First-principles data

CdAl2C (space group P63/mmc) was studied in AM05, where its density of states within about 0.2 eV of the Fermi energy equals 0.308 states/eV per atom.